Calculated properties

We ran vdW-DF-cx on In replacing Si (InSi) in monoclinic BaSiSe3 [C2/m] (1-in-8 replacement) (remark: doubtful: it includes the strain energy of another functional's geometry) and found that its substitutional energy is 1.31 eV.

When monoclinic Ga10Mg2B3N3P12 [Cm] (two solute atoms far from each other) is calculated with r2SCAN+D4 (remark: doubtful), the cell spin magnetic moment is 0.498 Bohr magnetons and the largest atomic spin magnetic moment is 0.058 Bohr magnetons.

When rhombohedral IrLi2Cl6 [R-3] is calculated with r2SCAN+D3(BJ), the cell volume per atom is 20.3 Å³/atom.

We ran MS-PBEl on the (100) surface of Mg8Bi [I4/mmm] (9.7 Å film) and found that its electron work function is 3.46 eV.